First-principles data

* In2AlGaSb4 in I-42m: r2SCAN meta-GGA (remark: doubtful: it includes the strain energy of another functional's geometry) energy of mixing from InAlSb2 and InGaSb2 in the P-4m2 structure 0.978 meV/atom